* AgIn3Sb2Te2 (space group P-4m2): HISS+SOC effective mass of electrons 0.05 m_e
* KNa₂SbSeS₃ (space group Cm): r2SCAN effective mass of electrons 1.01 m_e
* KLiZnTe₂ (space group P3m1): PBEsol effective mass of electrons 0.13 m_e
* Rb₂TeBr₄ (space group I4/mmm): r²SCAN+SOC effective mass of electrons 0.72 m_e
* Cs₂Na₃LiBiAs (space group Pm): r²SCAN+D3(BJ) effective mass of electrons 0.14 m_e
* Mg₃GeTe₄ (space group I4̄2m): TM effective mass of electrons 0.47 m_e
* RhScBr₆ (space group C2): rVV10 (remark: doubtful) effective mass of electrons 2.01 m_e
* YClI₂ (space group C2/m): rVV10 effective mass of electrons 1.19 m_e
* RbH₂SI (space group Pmma): r²SCAN+D3(BJ)-ATM effective mass of electrons 0.43 m_e
* Ga₂AlPAs₂ (space group I4̄m2): PBEsol+D3(BJ)+SOC effective mass of electrons 0.08 m_e
* Sc₂InGaO₆ (space group P3̄m1): SG4 effective mass of electrons 0.29 m_e
* AgLiZnTe2 (space group P3m1): r2SCAN effective mass of electrons 0.10 m_e
* MgCd₄Te₅ (space group Imm2): r²SCAN+D3(BJ) effective mass of electrons 0.12 m_e
* KCuCl₂ (space group I4̄2d): MS1 effective mass of electrons 0.41 m_e
* ZrGeO4 (space group Cmmm): r2SCAN effective mass of electrons 0.41 m_e
* CsNaMg₂AsP (space group Imm2): SCAN+rVV10 effective mass of electrons 0.20 m_e